Calculated properties

Calculations on Hf5Rh6In in Immm, #71 with r2SCAN meta-GGA yield a per-atom electron population of the occupied In(5p) states of 2.4 and an occupied In 5p band centre relative to EF of -3.62 eV.

With r2SCAN+rVV10, we obtain for C10H12CdN4O4 in P-1, #2 an energy above the ground-state hull of 179 meV/atom, an atomisation energy per atom of 4.76 eV atom⁻¹ and a D_calc of 1.93 g cm⁻³.